Compound  Symmetry  Method  Calculated band gap [eV]
C14H10N2O  P-1  r²SCAN+rVV10  2.94